Mo (Pm-3n, no. 223), (001) face, thickness t = 5.6 Å by MS0 => work function Φ 4.1 eV; vs observed: Mo (Im-3m): work function 4.5 eV (single crystal, (001) face, thermionic emission)
PdTa (P4/nmm, no. 129), Pt atom occupying a Pd lattice site (PtPd), on 1 of 16 sublattice sites by optPBE-vdW => density of states within about 0.4 eV of the Fermi energy 0.632 states/eV per atom
AsFeTe (P21/c, no. 14), (010) face, thickness t = 9.1 Å by r2SCAN meta-GGA => surface formation energy 1.0 J/m2
AgPt2Ru3 (Cm, no. 8), (010) face, thickness t = 5.4 Å by PET-OMat-S (machine-learned potential) => surface formation energy 2.0 J/m2